DFT results

With DFT (r2SCAN), we obtain for Ge2SbO6 (C2/c) a 400–700 nm absorption cross section per volume of a sphere in water in the small-particle limit of 1.4 μm²/μm³ and a 700–1350 nm absorption cross section per volume of a sphere in water in the small-particle limit of 5.5 μm²/μm³.

Calculations on PtSr4 (Pm-3m, no. 221) with DFT (r2SCAN) yield an unscreened Drude plasma frequency ħω_p of 2.93 eV, a first (lowest) plasmon energy of 5.30 eV, a −Re(ε)/Im(ε) at a wavelength of 633 nm of 1.3, a solar absorptance α_s (opaque) of 40 %, a visible light transmittance of a 10 nm film of 61 % and an avg. Im ε_inter for λ from 800 to 2500 nm of 26.

Calculations on CrFeRbF6 (C2, no. 5) with r2SCAN+U yield a depth of the other spin channel's band edge below the valence band maximum of 1.44 eV and an energy separation between the spin-up and spin-down conduction band minima of 0.78 eV.

Calculations on Th2CeCa3P6 (C2/m, no. 12) with r2SCAN+rVV10 yield a calculated E_g (direct) of 0.88 eV and a calculated band gap with SOC of 0.75 eV.

Calculations on beta-Nb2CuO6 with DFT (r2SCAN) yield an energy separation to the next valence band of the same spin of 0.00 eV.

Calculations on MgV4Sb2P6O24 (C2, no. 5) with r2SCAN+U yield an occupation n_3d per V atom of 3.2, a mean energy of the filled vanadium 3d states measured from the valence band edge of -2.15 eV, an occupation n_5s per Sb atom of 1.8, a mean energy of the filled antimony 5s states measured from the valence band edge of -8.98 eV, an occupation n_5p per Sb atom of 1.3 and a mean energy of the filled antimony 5p states measured from the valence band edge of -7.17 eV.

With DFT (r2SCAN), we obtain for Ga2ZnRhSc4 (R-3m, no. 166) an occupation n_4s per Ga atom of 1.3, a band center ε_4s − E_F of occupied Ga states of -6.81 eV, an occupation n_4p per Ga atom of 2.8 and a band center ε_4p − E_F of occupied Ga states of -2.45 eV.

Calculations on AuAg2Mg4Ba (R-3m, no. 166) with DFT (r2SCAN) yield an average Bader volume of Ba of 34.3 Å³, an average Bader volume of Mg of 10.5 Å³, an average Bader volume of Ag of 40.7 Å³ and an average Bader volume of Au of 38.3 Å³.

Calculations on PrRb2Cl5 (Pnma, no. 62) with r2SCAN+rVV10 yield an occupation n_4p per Rb atom of 6.0, a mean energy of the filled rubidium 4p states measured from the valence band edge of -8.10 eV, an occupation n_5d per Pr atom of 1.6, an occupation n_3p per Cl atom of 5.6 and a mean energy of the filled chlorine 3p states measured from the valence band edge of -0.96 eV.

Calculations on Al2PbO5 (Cmcm, no. 63) with DFT (r2SCAN) yield a nearest-neighbour bond length d(Al–O) of 1.83 Å and a nearest-neighbour bond length d(Pb–O) of 2.06 Å.

Calculations on Nb2TiZnPb4O12 (Pm, no. 6) with DFT (r2SCAN) yield an absolute value of eQV_zz/h at the titanium nucleus of 12.6 MHz, a highest nuclear quadrupole resonance frequency of titanium of 2.58 MHz, a V_zz at the Nb nucleus of 8.29 ×10²¹ V/m², an EFG asymmetry parameter η at the Nb site of 0.55, an absolute value of eQV_zz/h at the niobium nucleus of 64.2 MHz and a highest nuclear quadrupole resonance frequency of niobium of 10.4 MHz.

With hybrid DFT (HSE06), we obtain for BaCaCuF6 (Imma) a maximum absolute local magnetic moment on Cu (atomic-sphere integration) of 0.83 Bohr magnetons.